Calculated properties

monoclinic Ag3Cu2IrNi (No. 8) by r2SCAN meta-GGA → computed VBM–CBM gap 0.00 eV
orthorhombic AlAu2 (No. 62) by HSEsol → computed VBM–CBM gap 0.00 eV [experimental value: AlAu2 (phase not stated): band gap 0 eV (metallic, no gap)]
CaSbF6 (R-3) by HSE06 hybrid DFT → computed VBM–CBM gap 0.00 eV
hexagonal HfN4TiZr2 (No. 187) by r2SCAN+SOC → computed VBM–CBM gap 0.00 eV